Task: estimate the r2SCAN+rVV10 result for the reaction O-H* + B2H6 → O-B2H5* + H2 (first ligand exchange) on alpha-cristobalite SiO2 (101) surface, single silanol coverage 4.9 /nm² (1.63 nm² cell) (remark: not checked against measurements; other bonds change too).
Answer: energy of the separated products relative to the separated reactants 0.06 eV, energy of the adsorbed products relative to the separated reactants, before desorption 0.00 eV and ΔE_des of the gaseous product 0.06 eV

Q: What does rev-vdW-DF2//r2SCAN+rVV10 give for the reaction WF6 → WF5* + F* (dissociative adsorption) on Mo(110), with half a layer of O in threefold hollows (2×1) (1.12 nm² cell) (remark: not checked against measurements; other bonds change too)?
A: The reaction energy from separated reactants to product is -1.19 eV.

Task: estimate the HSE06-D3(BJ)//r2SCAN+rVV10 result for the reaction SiMe3(NMe2) → SiMe3* + NMe2* (SiMe3(NMe2) = (dimethylamino)trimethylsilane) on clean, unfunctionalized surface of amorphous HfO2 (1.19 nm² cell) (remark: not checked against measurements; one patch of a glass that a learned potential made).
Answer: E(adsorbed products) − E(separated reactants), with the surface annealed -2.84 eV

Q: What does rev-vdW-DF2 give for H loss from CH2NH2* to give CHNH2* and H* on Si-terminated C49-TiSi2(021) (a axis shortest, b axis longest) (remark: not checked against measurements)?
A: The surface reaction energy ΔE, each adsorbate in its own cell is 0.47 eV.

Q: What does RPBE//rev-vdW-DF2 give for scission of surface-bound Rh(CH2CHCH2)2(CH2CHCH) into surface-bound Rh(CH2CHCH2)2 and CH2CHCH on Rh(111) (remark: this method puts whole depositions too far uphill)?
A: The surface reaction energy ΔE, each adsorbate in its own cell is -0.31 eV.

Task: estimate the optB88-vdW//rev-vdW-DF2 result for CH2CH(ads) → CH2(ads) + CH(ads) on hexagonal MoSi2(10-11) (Si termination) (remark: not checked against measurements).
Answer: surface reaction energy ΔE, each adsorbate in its own cell -0.10 eV

Q: What does optB88-vdW//rev-vdW-DF2 give for the reaction CH3OH* + O* → CH3O* + OH* on the Ru(10-11) surface (remark: not checked against measurements)?
A: The surface reaction energy ΔE, each adsorbate in its own cell is -0.34 eV.

Q: What does optB88-vdW//r2SCAN+rVV10 give for the reaction HfCp(NMe2)3 → C11H22HfN3* + H* (by C-H scission; HfCp(NMe2)3 = (cyclopentadienyl)tris(dimethylamido)hafnium) at a full inhibitor layer of methanesulfonic acid (bound by MeSO3H → CH3SO3* + ½ H2; 6.1 per nm²) on bare W(110) slab (1.48 nm² cell) (remark: not checked against measurements; a product has no bond to the surface, and might desorb; includes a rearrangement of the surface; the inhibitors move aside, over an unknown barrier)?
A: The ΔE_r for forming the adsorbed products from the non-interacting reactants is -0.43 eV.

Task: estimate the optB88-vdW//rev-vdW-DF2 result for the reaction Pt(acac)2* → Pt(acac)* + acac* on Si-terminated PtSi(011) (axes b < a < c) (acac: acetylacetonate) (remark: this method puts whole depositions too far uphill).
Answer: surface reaction energy ΔE, each adsorbate in its own cell -3.17 eV

Q: What does r2SCAN+rVV10 give for the reaction RuCp2 → C10H9Ru* + H* (by C-H scission, on the surface's metal atoms; RuCp2 = bis(cyclopentadienyl)ruthenium) at a full inhibitor layer of aniline (bound by aniline → C6H6N* + ½ H2; 4.5 per nm²), less one molecule per cell, on TiN(100) (clean surface) (1.78 nm² cell) (remark: not checked against measurements; other bonds change too)?
A: The ΔE_r for forming the adsorbed products from the non-interacting reactants is -0.21 eV.

Task: estimate the r2SCAN+rVV10//rev-vdW-DF2 result for CCN* → CN* + C* on the Ni-terminated δ-Ni2Si(100) surface (b < a < c) (remark: not checked against measurements).
Answer: surface reaction energy ΔE, each adsorbate in its own cell -0.39 eV

Task: estimate the r2SCAN+rVV10 result for the reaction Ge-H* + Hf(NMe2)4 → Ge-Hf(NMe2)3* + HNMe2 (Hf(NMe2)4 = tetrakis(dimethylamido)hafnium) on dimerized (100) face of Si0.5Ge0.5 (2×1 reconstruction, every dimer atom singly H-terminated) (1.22 nm² cell) (remark: not checked against measurements; one random arrangement of the alloy).
Answer: ΔE_r for forming the adsorbed products from the non-interacting reactants -1.06 eV, reaction energy between isolated reactants and isolated products -0.33 eV, energy of the separated products relative to the separated reactants, with surface annealing -0.46 eV and gaseous product desorption energy 0.73 eV

Task: estimate the optB88-vdW//rev-vdW-DF2 result for *SiH3Br → *SiH2Br + *H on t-WSi2(112) (tetragonal phase, Si-terminated) (remark: not checked against measurements).
Answer: surface reaction energy ΔE, each adsorbate in its own cell -1.17 eV

Task: estimate the RPBE//rev-vdW-DF2 result for *CH2NH2 → *CHNH2 + *H on the Al/Ir-terminated IrAl(110) facet (remark: not checked against measurements).
Answer: surface reaction energy ΔE, each adsorbate in its own cell -0.36 eV

Q: What does r2SCAN+rVV10 give for the etch step *ReCl3 + *Cl → ReCl4(g) (the Re is an adatom, and takes Cl from the terrace) on Re(0001) with 3.8 Cl per nm² on its terrace (1.05 nm² cell) (remark: not checked against measurements; the open-shell product is less sure)?
A: The overall reaction energy to the desorbed products is 5.66 eV and the E_des of the product from its lowest-energy adsorbed state found is 5.36 eV.

Q: What does rev-vdW-DF2 give for CCCCC* formation from the C5* ring on Ir(111) (ring-C5: a ring of bare carbon atoms) (remark: not checked against measurements)?
A: The surface reaction energy ΔE, each adsorbate in its own cell is -1.34 eV.

Q: What does optB88-vdW//rev-vdW-DF2 give for fluorine transfer from adsorbed Al(N(CH3)2)F to the Al/Co-terminated CoAl(110) surface leaving adsorbed Al(N(CH3)2) (remark: this method puts whole depositions too far uphill)?
A: The surface reaction energy ΔE, each adsorbate in its own cell is 0.88 eV.

Q: What does optB88-vdW//rev-vdW-DF2 give for the surface reaction (CH3)2NNH2(ads) → N(CH3)2(ads) + NH2(ads) on Mo/N-terminated β-Mo2N(001) (remark: not checked against measurements)?
A: The surface reaction energy ΔE, each adsorbate in its own cell is -1.86 eV.

Q: What does RPBE//rev-vdW-DF2 give for *CH3CH(CH3)NCHCH3 → *CH3CH(CH3)NCCH3 + *H on the Al/Ni-terminated NiAl(110) facet (remark: not checked against measurements)?
A: The surface reaction energy ΔE, each adsorbate in its own cell is 0.17 eV.

Task: estimate the r2SCAN+rVV10 result for the reaction O-[C6H11]* + Ru(EtCp)2 → O-Ru(EtCp)* + [C6H11]EtCp (Ru(EtCp)2 = bis(ethylcyclopentadienyl)ruthenium) at a full inhibitor layer of 3-hexyne (bound by hexyne + H* → C6H11*; 2.7 per nm²) on amorphous TiO2 with 4.1 OH per nm² (1.46 nm² cell) (remark: not checked against measurements; one patch of a glass that a learned potential made).
Answer: ΔE_r for forming the adsorbed products from the non-interacting reactants 0.86 eV

Task: estimate the rev-vdW-DF2//r2SCAN+rVV10 result for the reaction N-H* + HfI4 → N-HfI3* + HI on amorphous Si3N4 with 4.3 NH2 and 4.3 NH per nm² (1.16 nm² cell) (remark: not checked against measurements; its edge-sharing tetrahedra may be unusually reactive; one patch of a glass that a learned potential made; other bonds change too; the adsorbed by-product has given its proton to another atom; the slab has a lower form).
Answer: ΔE_r for forming the adsorbed products from the non-interacting reactants -1.75 eV and gaseous product desorption energy 0.91 eV

Task: estimate the HSE06-D3(BJ)//r2SCAN+rVV10 result for the reaction OH* + BuSH → SBu* + H2O (BuSH = butanethiol) on Mo native oxide, modeled as a-MoO3 with 4.1 OH/nm² (1.46 nm² cell) (remark: not checked against measurements; one patch of a glass that a learned potential made).
Answer: ΔE_r for forming the adsorbed products from the non-interacting reactants -0.17 eV, reaction energy between isolated reactants and isolated products 1.02 eV, energy of the separated products relative to the separated reactants, with surface annealing 0.79 eV and gaseous product desorption energy 1.19 eV

Q: What does HSE06-D3(BJ)//r2SCAN+rVV10 give for the reaction N-H* + RuCp2 → N-Ru(C5H5)* + CpH (RuCp2 = bis(cyclopentadienyl)ruthenium) on AlN(0001) with 0.75 ML NH2 + 0.25 ML NH3 on the surface Al atoms (1.00 nm² cell) (remark: not checked against measurements; the gaseous product is hardly bound there; the polar slab has an unscreened field)?
A: The ΔE_r for forming the adsorbed products from the non-interacting reactants is 3.14 eV.

Q: What does RPBE//rev-vdW-DF2 give for the elementary step Al(CH3)3Cl* + RuCl3* → Al(CH3)2Cl* + Ru(CH3)Cl3* on Al-terminated RuAl(100) (remark: this method puts whole depositions too far uphill; an adsorbate has partly split; a bond is so stretched that an adsorbate may be little more than its pieces)?
A: The surface reaction energy ΔE, each adsorbate in its own cell is -0.41 eV.